Simulation summary

[r2SCAN-D4/SMD//B3LYP-D4] SiF3–CH3 + F⁻(aq) (Si–C cleavage, low-k OSG cluster model), 4 further explicit waters, etchant at 1 mol/L, an alternative to the lowest path found, associative path (remark: this method missed its lab check; a structure keeps a stray imaginary mode): Gibbs energy of activation at 25 °C taken as the largest increase from the reactants or any preceding minimum = 123.5 kJ/mol
[ωB97M-V/SMD//B3LYP-D4] the aqueous cleavage of the P-O bond of PO(OH)2-OPO(OH)2 (a cluster model of phosphosilicate glass) by OH⁻, 3 further explicit waters, etchant at 1 mol/L, an alternative to the lowest path found, direct path with no adduct (remark: this method missed its lab check): Gibbs energy of activation at 25 °C taken as the largest increase from the reactants or any preceding minimum = 111.9 kJ/mol
[r2SCAN-D4/SMD//B3LYP-D4] the aqueous cleavage of the Si-N bond of SiH-NH at a corner of the cage Si4(NH)6, whose other corners bear H (a cluster model of silicon nitride) by water, 3 further explicit waters, in pure water, associative path (remark: this method missed its lab check; ωB97M-V's Si-N barriers are far below those from measured etch rates): Gibbs energy of activation at 25 °C taken as the largest increase from the reactants or any preceding minimum = 70.6 kJ/mol, lg(k/s⁻¹) per bond from Eyring theory in pure H2O at 25 °C = 0.4
[r2SCAN-D4/SMD//B3LYP-D4] hydrolytic cleavage of the silicon–oxygen bond of the SiO2 model compound Si(OSiH3)2(OH)-OSiH3 facilitated by aqueous H3PO4, 3 further explicit waters, etchant at 1 mol/L, associative path (remark: this method missed its lab check): Gibbs energy of activation at 25 °C taken as the largest increase from the reactants or any preceding minimum = 57.1 kJ/mol, log10 of the reaction rate per bond in 1/s from the Eyring equation at 25 °C with 1 M etchant = 2.8
[ωB97M-V/SMD//B3LYP-D4] aqueous cleavage of the Si-O bond of Si(OH)-O at a corner of the cage Si4O6, whose other corners bear H (a cluster model of SiO2) by water, 3 further explicit waters, in pure water, associative path (remark: this method missed its lab check): Gibbs energy of activation at 25 °C taken as the largest increase from the reactants or any preceding minimum = 62.5 kJ/mol, lg(k/s⁻¹) per bond from Eyring theory in pure H2O at 25 °C = 1.8
[PBE0-D3(BJ)/SMD//B3LYP-D4] HF2⁻ attack on a Sc(OH)2(H2O)-OSc(OH)2(H2O) cluster representing Sc2O3 with Sc–O bond rupture in aqueous medium, 3 further explicit waters, etchant at 1 mol/L, an alternative to the lowest path found, a path on which the metal first binds the new group (remark: this method missed its lab check; the metal has fewer neighbors than in many solids, so may react far more easily than its film; the metal may hold too few waters; ωB97M-V's barriers on metals are below measured ones; forms with a further bridge, which can be much lower, were left out): Gibbs energy of activation at 25 °C taken as the largest increase from the reactants or any preceding minimum = 46.8 kJ/mol
[LC-ωPBE-D3(BJ)/SMD//B3LYP-D4] aqueous cleavage of the Si-O bond of Si(OSiH3)2(SiH3)-OSiH3 (a cluster model of silicon's native oxide) by water (helped by H3PO4), 3 further explicit waters, etchant at 1 mol/L, an alternative to the lowest path found, associative path (remark: this method missed its lab check): Gibbs energy of activation at 25 °C taken as the largest increase from the reactants or any preceding minimum = 94.1 kJ/mol
[DLPNO-CCSD(T)/CBS//B3LYP-D4 plus ωB97M-V/SMD solvation] the aqueous cleavage of the Si-O bond of Si(OSiH3)2(OH)-OH (a cluster model of SiO2) by HF2⁻, 3 further explicit waters, etchant at 1 mol/L, associative path (remark: this method missed its lab check): Gibbs energy of activation at 25 °C taken as the largest increase from the reactants or any preceding minimum = 56.7 kJ/mol, log10 of the reaction rate per bond in 1/s from the Eyring equation at 25 °C with 1 M etchant = 2.9